DFT results

Task: estimate the DD-PBE0 on HSE06 geometries result for a pair made of substitutional Zn and a C interstitial defect (Zn_Si–C_i) in diamond cubic Si (Fd-3m) (charge -1, spin 1/2, about C2v symmetry, nucleus: Si with 1 Zn at 2.29 Å and 3 Si at 2.32 to 2.33 Å, 3.5 Å from the atom with the most spin, mean of 2 alike) (remark: a lower, rearranged state exists).
Answer: net spin on the atom (in its Voronoi cell) 0.038 electrons